Calculated properties

| Compound | Space group | Case | Functional | Result |
|---|---|---|---|---|
| YTiSbO6 | P-31c | at 300 K | DFT-r2SCAN | lattice thermal conductivity (κl) along [100] 8.6 W/m·K; LTC along the b-axis 8.6 W/m·K; phonon thermal conductivity parallel to c 7.0 W/m·K |
| SrGa2S4 (strontium gallium sulfide) | I422, no. 97 | at 600 K | DFT-r2SCAN | phonon thermal conductivity (κph) 1.8 W/m·K; kL (no isotope scattering) 1.8 W/m·K; polycrystalline lattice thermal conductivity (100 nm grain size) 1.5 W/m·K; thermal diffusivity α (lattice only) 1.0 mm²/s; constant-volume heat capacity 1.70 MJ/(m³ K); heat-capacity-weighted anharmonic linewidth-to-frequency ratio in percent 5.6 |
| Ca2P2Se6 | R-3 | at 300 K | r2SCAN+rVV10 | phonon thermal conductivity (κph) 2.3 W/m·K; kL (no isotope scattering) 2.3 W/m·K; polycrystalline lattice thermal conductivity (100 nm grain size) 1.7 W/m·K; thermal diffusivity α (lattice only) 1.6 mm²/s; constant-volume heat capacity 1.41 MJ/(m³ K); heat-capacity-weighted anharmonic linewidth-to-frequency ratio in percent 1.5 |
| SrScAsH2 | Cmcm, no. 63 | at 600 K | DFT-r2SCAN | phonon thermal conductivity (κph) 4.7 W/m·K; kL (no isotope scattering) 4.7 W/m·K; polycrystalline lattice thermal conductivity (100 nm grain size) 3.8 W/m·K; thermal diffusivity α (lattice only) 2.2 mm²/s; constant-volume heat capacity 2.10 MJ/(m³ K); heat-capacity-weighted anharmonic linewidth-to-frequency ratio in percent 3.4 |
| Sc7BCl12 | R3, no. 146 | at 300 K | DFT-r2SCAN | lattice thermal conductivity (κl) along [100] 2.0 W/m·K; LTC along the b-axis 2.0 W/m·K; phonon thermal conductivity parallel to c 2.4 W/m·K |
| Gd2TeS2 | P-3m1, no. 164 | at 600 K | r2SCAN+rVV10 | lattice thermal conductivity (κl) along [100] 1.7 W/m·K; LTC along the b-axis 1.7 W/m·K; phonon thermal conductivity parallel to c 1.9 W/m·K |
| Rb2CaEuSb2 (rubidium calcium europium antimonide) | P-4m2, no. 115 | at 300 K | r2SCAN+rVV10 | lattice thermal conductivity (κl) along [100] 1.2 W/m·K; LTC along the b-axis 1.2 W/m·K; phonon thermal conductivity parallel to c 0.79 W/m·K |
| langasite-type Sr3Ga3TaSi2O14 | - | at 600 K | DFT-r2SCAN | lattice thermal conductivity (κl) along [100] 1.1 W/m·K; LTC along the b-axis 1.1 W/m·K; phonon thermal conductivity parallel to c 1.5 W/m·K |
| CaGa2Se2S2 | Cccm, no. 66 | at 300 K | DFT-r2SCAN | phonon thermal conductivity (κph) 1.5 W/m·K; kL (no isotope scattering) 1.5 W/m·K; polycrystalline lattice thermal conductivity (100 nm grain size) 1.3 W/m·K; thermal diffusivity α (lattice only) 0.93 mm²/s; constant-volume heat capacity 1.60 MJ/(m³ K); heat-capacity-weighted anharmonic linewidth-to-frequency ratio in percent 3.6 |
| Ba4GeI4 | C2/m, no. 12 | at 300 K | r2SCAN+rVV10 | lattice thermal conductivity (κl) along [100] 0.63 W/m·K; LTC along the b-axis 1.3 W/m·K; phonon thermal conductivity parallel to c 0.76 W/m·K |
| ordered ZnSe0.5S0.5 | P3m1, no. 156 | at 600 K | DFT-r2SCAN | lattice thermal conductivity (κl) along [100] 7.6 W/m·K; LTC along the b-axis 7.6 W/m·K; phonon thermal conductivity parallel to c 7.7 W/m·K |
| BaAl2S4 (barium aluminum sulfide) | P4/nbm, no. 125 | at 600 K | r2SCAN+rVV10 | phonon thermal conductivity (κph) 2.8 W/m·K; kL (no isotope scattering) 2.8 W/m·K; polycrystalline lattice thermal conductivity (100 nm grain size) 2.3 W/m·K; thermal diffusivity α (lattice only) 1.8 mm²/s; constant-volume heat capacity 1.58 MJ/(m³ K); heat-capacity-weighted anharmonic linewidth-to-frequency ratio in percent 3.2 |